wurtzite ZnO (P63mc), Mg on Zn's site next to a vacancy of Zn, charge +1, spin 3/2, about Cs symmetry, nucleus: Zn with 4 O at 1.94 to 2.01 Å, 2.01 Å from the atom with the most spin, mean of 2 alike by DD-PBE0 on HSE06 geometries (remark: the isotropic part lacks core polarization) → isotropic ⁶⁷Zn hyperfine coupling a -6.43 MHz, axial ⁶⁷Zn hyperfine coupling b (A∥ = a + 2b) 0.80 MHz